Calculated properties

Formula & Space group & Case & Functional & Calculated direct band gap [eV] & E$_{strain}$ [meV/atom] & Tension-positive uniaxial stress [GPa] \\
\hline
PbGeSeO$_{6}$ & P312, no. 149 & -0.75% uniaxial strain along [0001] & hybrid DFT (HSE06) & 3.705 & 0.398 & -1.020 \\